Within r2SCAN + Landauer transport, Ti occupying Ru sites at a symmetric tilt boundary in CsCl-type RuAl (Σ = 5, boundary plane (310), tilt axis [001]) (solute coverage 3.55 atoms/nm²) (remark: this method missed its lab check on pure metals' clean boundaries; may not be converged) is found to have a segregation-induced change in GB specific resistance of 0.3 fΩ m², a specific resistance (resistance × area) of 2.70 fΩ m², a mean electron reflection probability of 77.9 % and an areal Landauer conductance of 0.2889 ×10¹⁵ S/m².
Within r2SCAN + spin-orbit coupling + Boltzmann transport with a constant mean free path, NaGe6As6 in C2/m, monoclinic (r2SCAN-relaxed structure, b < c < a) (remark: the same calculation in r2SCAN missed its lab check; so anisotropic that a polycrystal's value can lie far from the mean) is found to have an effective carrier density derived from the magnitude of the averaged Hall coefficient at 295 K of 0.585 ×10²² cm⁻³ and a Hall mobility per nm of mean free path at 295 K of 2.86 cm²/Vs.
O at the fcc Ir Σ9 (114)[1-10] symmetric tilt GB (area per solute atom of 1.25 nm²) was studied in GGA-PBEsol (remark: only its sign in r2SCAN was checked against measurements; the parted cell's thin grains changed as it relaxed), where its Rice-Wang change in work of separation per solute atom, solute left in its as-cleaved position (negative if embrittling) equals -1.44 eV.
Sr:HfO2 in the antipolar Pbca phase, 3.12 cation% Sr, with compensating V_O on 1.56% of O sites (on a (111) polar-phase template at -1% epitaxial strain, in its own energetically favored orientation, one Hf31SrO63 quasirandom configuration) was studied in HSE06 on r2SCAN+rVV10 geometries (remark: not checked against measurements), where its ΔE relative to the polar Pca2_1 film equals -19.1 meV per formula unit.
the reaction CCHC* → CHC* + C* on Si-terminated HfSi(210) (axes b < c < a) was studied in harmonic transition-state theory on rev-vdW-DF2 (remark: this method missed its lab check on barriers), where its 200 °C forward rate constant, log10(k/s⁻¹) equals -7.5, its 300 °C forward rate constant, log10(k/s⁻¹) equals -3.9 and its 400 °C forward rate constant, log10(k/s⁻¹) equals -1.3.
An O atom (bonded to 2 In and 1 Ga; 3.14 Å from the defect) at interstitial H (charge -1; as H on metal; nearest metals Zn at 1.6 Å, Zn at 1.7 Å, Ga at 3.1 Å, In at 3.3 Å and In at 3.3 Å) in amorphous In-Ga-Zn-O (In:Ga:Zn = 3:1:2) was studied in r²SCAN (remark: such values missed their lab check; a learned potential made the glass; usually not the lowest form at this charge), where its nuclear quadrupole coupling constant C_Q of ¹⁷O equals 5.21 MHz and its electric-field-gradient (EFG) asymmetry η equals 0.27.
tmeda adsorbed on Co(0001) (tmeda: tetramethylethylenediamine) was studied in detailed balance with unit sticking on r2SCAN+rVV10//rev-vdW-DF2 (remark: the same calculation in rev-vdW-DF2 missed its lab check on binding energies), where its log10(kd/s⁻¹) for desorption at 200 °C equals 0.8, its log10(kd/s⁻¹) for desorption at 300 °C equals 3.9 and its log10(kd/s⁻¹) for desorption at 400 °C equals 6.1.
Within HSE06-D3(BJ)//r2SCAN+rVV10, the reaction Zr* + 4 F* + 4 Al(CH3)3(g) → Zr(CH3)4(g) + 4 AlF(CH3)2(g) at the added Zr atom (originally bonded to 6 F) on (100) surface of β-ZrF4 with one ZrF4 unit added (1.54 nm² supercell) (remark: r2SCAN+rVV10 missed its lab check on which materials etch) is found to have an overall reaction energy, normalised to the number of atoms removed of 3.00 eV.
The reaction [C5H14NSi]* + Ru(EtCp)(NC4H4) → EtCp* + [C5H14NSi]Ru(NC4H4)* (Ru(EtCp)(NC4H4) = (ethylcyclopentadienyl)(pyrrolyl)ruthenium) at a full inhibitor layer of (dimethylamino)trimethylsilane (bound by SiMe3(NMe2) → SiC5H14N* + ½ H2; 1.9 per nm²) on Ru(0001) (clean surface) (surface cell area 1.57 nm²) was studied in r2SCAN+rVV10 (remark: not checked against measurements; from a constrained structure, not a true saddle), where its energy of the transition state with respect to the separated reactants equals 4.23 eV and its activation energy from the adsorbed state equals 4.95 eV.
Within rev-vdW-DF2, the reaction Ti(N(CH3)2)3(Cp)* → Ti(cyclo[CCHCHCHCH])(N(CH3)2)3* + H* on Al-terminated γ-TiAl(110) is found to have a C-H bond length in the transition state (breaking bond) of 1.43 Å, an abs(ν_imag) at the TS, rigid slab of 790 cm^-1, a Q_ads^TS (Bader, net) of -1.65 e and a ZPE(TS) − ZPE(reactant state) of -0.20 eV.
the reaction dmap* → CH3N(CH2)CH2CH(CH3)O* + H* on Ni(111) (dmap: 1-dimethylamino-2-propoxide) was studied in r2SCAN+rVV10//rev-vdW-DF2 (remark: not checked against measurements), where its reaction energy at infinite separation of the adsorbed species equals 0.11 eV.
the reaction Ti(NH2)CpCl2* → TiCp(NH)Cl2* + H* on N/Ti-terminated TiN(100) was studied in r2SCAN+rVV10//rev-vdW-DF2 (remark: this method puts whole depositions too far uphill), where its reaction energy at infinite separation of the adsorbed species equals 0.89 eV.
Within r2SCAN on r2SCAN+rVV10 geometries, a surface Pt atom (bonded to 9 Pt, and to Hf of the adsorbate; level with the adsorbate-free surface's top heavy atom; one of 3 alike) beside the adsorbed product of the step HfCl4 → HfCl3* + Cl* on bare Pt(111) slab (at a coverage of 0.94/nm²) (remark: the program warned about the relaxation's electronic state; the product may have lower forms) is found to have a Q_Bader of Pt (ground state) of -0.23 e, a Bader charge on Pt in the core-hole state, including the charge of the hole of -0.14 e and a spread of the Pt 4f7/2 initial-state shifts across like atoms (highest minus lowest) of 0.07 eV.
Within RPBE//r2SCAN+rVV10, the reaction H* → H(g) (desorption of a radical) at a surface P atom on H-terminated GaP(001)-(2×2) (each dimer carrying one hydrogen atom, supercell area 1.18 nm²) (remark: not checked against measurements) is found to have an E_des of 3.25 eV.
Within HSE, interstitial Ta in diamond-cubic Ge in Fd-3m (remark: an unsure finite-size correction; a lower state may be missing; spin-orbit coupling matters here, and is left out; less sure for a partly filled d or f shell; this method missed its lab check) is found to have an E(+1/0) - E_VBM of 0.57 eV and an E_CBM - E(+1/0) of 0.19 eV.
the aqueous cleavage of the Si-Si bond of Si(OH)3-SiH3 (a cluster model of silicon) by water (helped by ethylenediamine) (3 further explicit waters, etchant at 1 mol/L, associative path) was studied in LC-ωPBE-D3(BJ)/SMD//B3LYP-D4 (remark: this method missed its lab check; the change with temperature is unreliable), where its log10(k_Eyring/s⁻¹) per bond at 80 °C with 1 mol/L etchant equals 3.6.